First-principles data

Mg₄IrPtGe₂ [No. 187] was studied in r2SCAN, where its wavelength (dip in reflectance) equals 700 nm and its reflectance (dip in reflectance) equals 46 %.
Within r2SCAN, Sc₂Zr₂Ir₃ [No. 166] is found to have a wavelength (dip in reflectance) of 440 nm and a reflectance (dip in reflectance) of 39 %.
ScMnPt₆ [No. 123] was studied in r2SCAN, where its wavelength (dip in reflectance) equals 690 nm and its reflectance (dip in reflectance) equals 54 %.
Within r²SCAN+rVV10, PdSe₂ [No. 166] is found to have a wavelength (dip in reflectance) of 720 nm and a reflectance (dip in reflectance) of 52 %.
Within r2SCAN, Mg2InSn [P4/mmm] is found to have a wavelength (dip in reflectance) of 720 nm and a reflectance (dip in reflectance) of 65 %.
CoGe [No. 191] was studied in r2SCAN, where its wavelength (dip in reflectance) equals 480 nm and its reflectance (dip in reflectance) equals 37 %.
Within r2SCAN, Zr₃Ta₂C₅ [No. 166] is found to have a wavelength (dip in reflectance) of 630 nm and a reflectance (dip in reflectance) of 27 %.
PaHBr2 [P63/mmc] was studied in r²SCAN+rVV10, where its wavelength (dip in reflectance) equals 560 nm and its reflectance (dip in reflectance) equals 7 %.
HfPd₂ [No. 63] was studied in r2SCAN, where its wavelength (dip in reflectance) equals 440 nm and its reflectance (dip in reflectance) equals 43 %.
Within r2SCAN, CrAl [No. 129] is found to have a wavelength (dip in reflectance) of 600 nm and a reflectance (dip in reflectance) of 50 %.
Within r2SCAN, Ir₂AgGa₂ [No. 127] is found to have a wavelength (dip in reflectance) of 410 nm and a reflectance (dip in reflectance) of 38 %.
Sr₂Bi₃ [No. 52] was studied in r²SCAN+rVV10, where its wavelength (dip in reflectance) equals 450 nm and its reflectance (dip in reflectance) equals 39 %.